First-principles data

1. ScIrGe (space group Pnma): r2SCAN mean atomic volume 16.7 Å^3/atom